| Crystal | Symmetry | Case | Method | Average lateral strain [%] |
|---|---|---|---|---|
| CaRh3Ge2 | P6/mmm | under uniaxial strain of -2% in the [0001] direction | r2SCAN meta-GGA | 0.769 |